First-principles data

Within r2SCAN ΔSCF on r2SCAN+rVV10 geometries, a surface Ru atom (bonded to H, 6 Al and 4 Ru; 0.1 Å above the adsorbate-free surface's top heavy atom; one of 2 alike) beside intact adsorbed GaEt3 on pristine RuAl (110) facet (surface coverage 1.00 nm⁻²) (remark: its lab check passed, but had no case like this; partly dissociated, with a bond stretched by over 18%; at best metastable, as a reacted form is lower) is found to have a Ru 3d5/2 core-level shift with respect to the substrate line of -0.11 eV, an initial-state contribution to the Ru 3d5/2 core-level shift relative to the substrate peak of 0.00 eV and a final-state term of ΔEB(Ru 3d5/2) relative to the substrate peak of -0.11 eV.